Computed values

We ran r²SCAN on KHSeO3 (P-1, triclinic) and found that its potassium electric field gradient (V_zz) is 0.80 ×10²¹ V/m², its EFG asymmetry (K) is 0.61, its unsigned quadrupole coupling constant (QCC) of K is 1.17 MHz, its highest-frequency K NQR line is 0.621 MHz, its hydrogen electric field gradient (V_zz) is 2.86 ×10²¹ V/m² and its EFG asymmetry (H) is 0.13.
We ran r2SCAN + spin-orbit coupling on AlAsO4 (Cmcm, orthorhombic) and found that its energy separation of the spin-split valence bands is 0.00 meV, its spin-splitting parameter α of the valence band is 0.00 eV Å, its conduction-band spin splitting is 0.00 meV and its conduction-band spin-splitting coefficient α is 0.00 eV Å.
When ordered LaGe0.5Si0.5 (Amm2, orthorhombic) is calculated with r²SCAN, the occupation n_4p per Ge atom is 2.8, the centroid of the occupied Ge 4p PDOS (E_F = 0) is -2.35 eV, the occupation n_3p per Si atom is 2.8 and the centroid of the occupied Si 3p PDOS (E_F = 0) is -2.41 eV.
We ran r²SCAN on ordered Hf0.5Zr0.5CoIrZn (P-4m2, tetragonal) and found that its mean Bader effective charge Q_B of Hf is 1.68 e, its mean Bader effective charge Q_B of Zr is 1.65 e, its mean Bader effective charge Q_B of Co is -0.28 e, its mean Bader effective charge Q_B of Ir is -1.64 e and its mean Bader effective charge Q_B of Zn is 0.26 e.